Calculated properties

compound & symmetry & system & theory & remark & result & lab value \\
\hline
LaTaO4 & Cmc21 & Pd substituting for Ta, 12.5% Pd & DFT (PBEsol) & - & net spin magnetisation per cell 1 Bohr magnetons & - \\
GeSi$_{11}$ & Fmm2 & $\mathrm{V_{Si}}^{0}$ center (site 8 of 8), 36-atom cell, Ge-rich & r2SCAN meta-GGA & - & defect formation enthalpy ΔH$_{f}$ 3.78 eV & - \\
magnesium scandium iridium boride Mg$_{2}$Sc$_{2}$Ir$_{4}$B & I4/mmm & - & DFT (PBEsol) & - & bulk modulus B$_{0}$ 164 GPa & - \\
ordered Rb$_{0.8}$K$_{0.2}$F & Immm & $\mathrm{V_{F}}^{0}$ center (site 2 of 3), 30-atom cell, from the pure elements & DFT (PBEsol) & - & defect formation enthalpy ΔH$_{f}$ 6.07 eV & - \\
rutile-type MoO$_{2}$(110) slab & - & 10.4 Å film & SCAN+rVV10 & - & work function φ 5.43 eV & MoO2 (P21/c): work function 5.9 eV (photoemission spectroscopy) \\
magnesium manganese oxide Mg$_{2}$MnO$_{3}$ & C2/m & $\mathrm{Ca_{Mg}}$ center, 1 in 8 & r2SCAN meta-GGA & - & net spin magnetisation per cell 0.000 Bohr magnetons; max. atomic spin moment m$_{s}$ 4.370 Bohr magnetons & - \\
strontium copper rhodium antimonide SrCuRhSb$_{2}$ & P4/nmm & (100) face, 4.5 Å film & WC & - & surface energy 0.75 J m-2 & - \\
NbMoS2Se2 & Imm2 & N substituting for S (next to 3 Nb), 1 in 8 & r²SCAN+D3(BJ) & - & DOS near E$_{F}$ (about ±0.4 eV) 0.271 states/eV per atom & - \\
Ga$_{2}$B$_{4}$As$_{3}$Sb$_{3}$ & P3m1 & - & r²SCANh & - & calculated widest gap in the density of states around E$_{F}$ 0.919 eV; calculated E$_{gap}$ (HOMO-LUMO) 0.919 eV & - \\
Ti-Al compound Ti$_{2}$Al$_{3}$ & P4/m & $\mathrm{Ga_{Al}}$ center (next to 6 Al and 6 Ti), 1 in 24 & HSE12s & - & DOS near E$_{F}$ (about ±0.4 eV) 0.428 states/eV per atom & - \\
titanium tungsten phosphide Ti$_{2}$WP$_{2}$ & P4/mbm & - & PET-OMAD-S (machine-learned potential) & - & elastic stiffness coefficient c$_{44}$ 118.1 GPa; Voigt-Reuss-Hill Poisson ratio ν$_{VRH}$ 0.267; speed of sound (longitudinal, polycrystalline) 6.202 km/s; v$_{t}$ (polycrystal) 3.497 km/s; θ$_{D}$ from the mean sound velocity 484.0 K & - \\
Hf-Ti-In compound Hf$_{2}$Ti$_{4}$In$_{3}$ & C2/m & - & HSE06 hybrid DFT & - & DOS near E$_{F}$ (about ±0.2 eV) 0.498 states/eV per atom & - \\
Ga4SnSb2Se & I-42m & S substituting for Sb, 1 in 8 & r2SCAN meta-GGA & doubtful & substitution energy E$_{sub}$ -0.02 eV & - \\
CuAl7 & P1 & neutral Al vacancy (next to 10 Al and 2 Cu), 32-atom cell & r²SCAN+D4 & - & DOS near E$_{F}$ (about ±0.4 eV) 0.333 states/eV per atom & - \\
Ba-Y-In compound BaYIn$_{2}$ & P4/mmm & $\mathrm{Sr_{Ba}}$ center, 1 in 8 & HSE06 hybrid DFT & - & DOS near E$_{F}$ (about ±0.4 eV) 0.530 states/eV per atom & - \\
W-Pt compound WPt$_{4}$ & I4/m & (110) face, 8.8 Å film & DFT (PBEsol) & - & work function φ 5.09 eV & - \\
Rb3NbSe2Te2 & Fmm2 & - & DFT (PBEsol) & - & volume 38.6 Å³ per atom & - \\
B2 GdAl(110) slab & Pm$\bar{3}$m & 5.1 Å film & r²SCAN+SOC & - & DOS near E$_{F}$ (about ±0.2 eV) 0.731 states/eV per atom; max. atomic spin moment m$_{s}$ 7.008 Bohr magnetons; maximum on-site orbital magnetic moment (absolute value) 0.025 Bohr magnetons & - \\
Pb$_{2}$SnS$_{2}$Se & P$\bar{3}$m1 & - & HSE06 hybrid DFT & - & unit-cell edge length a 4.231 Å; lattice parameter c 10.37 Å; calculated density 6.986 g cm⁻³; ⟨d$_{NN}$⟩ 2.971 Å; minimum atomic pair distance r$_{min}$ 2.931 Å & - \\
Ba-Ga compound Ba$_{3}$Ga$_{2}$ & C2/c & (110) face, 12.3 Å film & rev-vdW-DF2 & - & work function φ 2.36 eV & - \\
ScBiTe3 & R3m & sheet, 2 layers & r2SCAN meta-GGA & doubtful & E$_{vac}$ − E$_{VBM}$ 6.16 eV & - \\
tantalum molybdenum carbide TaMoC$_{2}$ & P3 & $\mathrm{Zr_{Ta}}$ center (site 1 of 3), 1 in 9 & HSE06 hybrid DFT & - & DOS near E$_{F}$ (about ±0.4 eV) 0.222 states/eV per atom & - \\
Ag-Cu-Al compound AgCu$_{3}$Al$_{2}$ & P3m1 & - & r2SCAN meta-GGA & - & DOS near E$_{F}$ (about ±0.4 eV) 0.281 states/eV per atom & - \\
cadmium bromide CdBr$_{2}$ & R$\bar{3}$m & freestanding sheet, 2 layers & CHGNet 0.3.0+D3(BJ) (machine-learned potential) & - & cleavage energy E$_{cl}$ 0.21 J m-2 & - \\
Co-Ga compound Co$_{3}$Ga & Fm$\bar{3}$m & $\mathrm{Ni_{Co}}$ center (next to 8 Co), 1 in 24 & PET-OMat-S (machine-learned potential) & - & substitution energy E$_{sub}$ -0.07 eV & - \\
ScAl2Si & I-4m2 & Pb substituting for Si, 11.1% Pb & HSE12 & - & DOS near E$_{F}$ (about ±0.4 eV) 0.277 states/eV per atom & - \\
La-Ni-Ga compound LaNi$_{4}$Ga$_{6}$ & P$\bar{6}$m2 & - & HSE06 hybrid DFT & - & volume 15.1 Å³ per atom & - \\
La2Y2PtCu3 & Pmm2 & - & DFT (PBEsol) & - & DOS near E$_{F}$ (about ±0.4 eV) 0.868 states/eV per atom; Voigt–Reuss–Hill shear modulus 20.91 GPa; Hill Young's modulus E$_{H}$ 57.09 GPa; frequency of the highest optical mode at Γ in the computed cell 154.6 cm^-1; enthalpy of mixing ΔH$_{mix}$ from the Pmm2 end members Y$_{4}$PtCu$_{3}$ and La$_{4}$PtCu$_{3}$ 13.07 meV per atom; Voigt-Reuss-Hill Poisson ratio ν$_{VRH}$ 0.365 & - \\
SnGe$_{2}$SiTe$_{8}$ & P$\bar{4}$ & - & r2SCAN meta-GGA & doubtful: it relaxed to a cell whose proportions differ from the given one's by over 8% & heat of formation -0.08 eV/atom & - \\
Fe-Rh-Ga compound FeRh$_{5}$Ga$_{4}$ & P4/mmm & (110) face, 6.3 Å film & HSE06 hybrid DFT & - & work function φ 4.67 eV & - \\
Ag-Al compound Ag$_{5}$Al$_{2}$ & I4/mmm & - & PET-MAD-S 1.6 (machine-learned potential) & - & bulk modulus B$_{0}$ 85 GPa & - \\
Cu3Si & Pmmn & Ni substituting for Cu (site 1 of 2), 1 in 24 & vdW-DF2 & doubtful: it includes the strain energy of another functional's geometry & substitution energy E$_{sub}$ -0.51 eV & - \\